Calculated properties

gas-phase ion-pair formation e⁻ + BCl2(dmae) → BCl(dmae)⁺ + Cl⁻ + e⁻, dmae: 2-dimethylaminoethoxo / CCSD(T)//ωB97X-D3(BJ) (remark: not checked against measurements) / thermochemical onset at 0 K 5.91 eV
the gas-phase dissociative ionization e⁻ + GaMe2(iPr-amd) → GaMe(iPr-amd)⁺ + CH3 + 2 e⁻, iPr-amd: N,N'-diisopropylacetamidinato / B2GP-PLYP-D3(BJ)//ωB97X-D3(BJ) (remark: not checked against measurements) / thermochemical onset at 0 K 8.24 eV
gas-phase dissociative electron attachment e⁻ + La(NMe2)2(OH) → La(NMe2)2⁻ + OH / B2GP-PLYP-D3(BJ)//ωB97X-D3(BJ) (remark: not checked against measurements) / thermochemical onset at 0 K 4.57 eV
gas-phase dissociative ionization e⁻ + PtHMe(cod) → PtHMe + cod⁺ + 2 e⁻, cod: 1,5-cyclooctadiene / B2GP-PLYP-D3(BJ)//ωB97X-D3(BJ) (remark: not checked against measurements) / thermochemical onset at 0 K 11.30 eV